First-principles data

With r2SCAN meta-GGA, we obtain for Ru on Zn's site in zinc-blende ZnSe (F-43m) (remark: this charge state isn't settled) a d$_{NN}$(Ru–Se) at q = 0 of 2.45 angstrom and a magnitude of the Ru displacement from its lattice site for defect charge 0 of 0.01 angstrom.
With HSE06 hybrid DFT, we obtain for Ru on W's site in 2H-WSe2 (P63/mmc) a d$_{NN}$(Ru–Se) at q = 0 of 2.42 angstrom, a magnitude of the Ru displacement from its lattice site for defect charge 0 of 0.31 angstrom, a d$_{NN}$(Ru–Se) at q = -1 of 2.43 angstrom and a magnitude of the Ru displacement from its lattice site for defect charge -1 of 0.31 angstrom.
Calculations on the Ru$_\text{As}$ defect in As$_2$Se$_3$ (No. 12) (4i Wyckoff site, 6 Se neighbours, mean distance 2.68 Å) with DD-RSH-CAM (remark: this charge state isn't settled) yield a d$_{NN}$(Ru–Se) at q = -1 of 2.48 angstrom and a magnitude of the Ru displacement from its lattice site for defect charge -1 of 0.19 angstrom.